{"compound": "tetragonal WTa₂HfO₁₀", "space_group": "P4", "system": "pressure: 10 GPa", "method": "DFT-r2SCAN", "volume [Å³ per atom]": 12.1}
{"compound": "cubic Cu₄RuTa", "space_group": "F4̄3m", "method": "DFT-PBEsol", "compression modulus [GPa]": 226}
{"compound": "monoclinic SnTi₃O₈", "space_group": "P2", "system": "uniaxial [100] strain of +1.5%", "method": "GLLB-SC", "computed band gap [eV]": 4.61}
{"compound": "orthorhombic AgScSrTe₃", "space_group": "Cmcm", "method": "MACE-MPA-0+D3(BJ) (machine-learned potential)", "volume [Å³ per atom]": 27.7}
{"compound": "trigonal Ti₂Si₂CrC₅", "space_group": "P3m1", "method": "PET-OMat-S (machine-learned potential)", "formation energy [eV/atom]": 0.02}
{"compound": "tetragonal Mg₂NaCsP₂", "space_group": "P4mm", "method": "DFT-PBEsol", "Debye temperature (elastic) [K]": 244.9}
{"compound": "hexagonal VTaGe", "space_group": "P6̄2m", "method": "PBEsol+SOC", "computed band gap [eV]": 0.00}
{"compound": "hexagonal BaHSeI", "space_group": "P6₃mc", "method": "DFT-PBEsol", "conduction-band effective mass [m₀]": 0.69}